Computed values

Crystal & Space group & Method & Refractive index at 589 nm with excitons \\
\hline
hafnium zirconate & P4/nmm & HSE06+BSE & 2.236 \\